Simulation summary

Q: What does r²SCAN+rVV10 give for the reaction Ru(chd)(CO)3 → C9H7O3Ru* + H* (by C-H scission; Ru(chd)(CO)3 = tricarbonyl(1,3-cyclohexadiene)ruthenium) at a full inhibitor layer of butanal (bound by butanal → C4H7O* + ½ H2; 3.8 per nm²), less one molecule per cell, on clean Ru(0001) (1.57 nm² surface unit cell) (remark: an unconfirmed saddle; the inhibitors move aside, over an unknown barrier)?
A: The reacting C-H distance at the transition state is 1.37 Å, the reacting H-Ru distance at the transition state is 1.77 Å and the reacting C-Ru distance at the transition state is 2.22 Å.